Computed values

We ran r²SCAN+rVV10 with HSE06 band edges on P4̄m2 InGaP₂(112) [zincblende (110)] grown on P6₃mc GaN(112̄0) and found that its valence band lineup (InGaP₂ measured from GaN) is 1.35 eV and its conduction band lineup (InGaP₂ measured from GaN) is -0.07 eV.